Task: estimate the PBEsol on HSE06 geometries result for substitutional F on the O site next to substitutional Al on the Si site in α-quartz silicon(IV) oxide [No. 154] (charge +1, spin 1/2, about C1 symmetry, nucleus: O with 1 Si at 1.65 Å and 1 Al at 1.72 Å, with the most spin) (remark: HSE06, which gave the structure, may spread the hole too far).
Answer: ¹⁷O A_iso -10.3 MHz, axial component of the ¹⁷O hyperfine tensor, (A∥ − A_iso)/2 -45.4 MHz and net spin within the atom's Voronoi cell 0.297 electrons